| crystal | symmetry | method | remark | result |
|---|---|---|---|---|
| Mn₃Co₄Al | I4/mmm, No. 139 | r2SCAN | - | theoretical density 7.80 g/cm3; energy above the convex hull of competing phases 44 meV/atom; crystal binding energy relative to isolated atoms 4.24 eV atom⁻¹; total DOS at the Fermi energy 0.51 per eV per atom |
| cubic ZnS (110) on top of BaS (100) | - | r2SCAN+rVV10 | - | ideal work of separation 0.402 J/m^2; minimum interfacial distance 2.36 angstrom; interface dipole Δ 1.59 eV |
| Al₀.₅La₀.₅O₁.₂₉N₀.₁₄/4H-SiC | - | r2SCAN with hybrid band edges | a learned potential made the glass | VBO (4H-SiC relative to Al₀.₅La₀.₅O₁.₂₉N₀.₁₄) 1.39 eV |
| film of Cd on CdS (0001) | - | r2SCAN | - | specific interface energy γ_i 0.285 J/m^2 |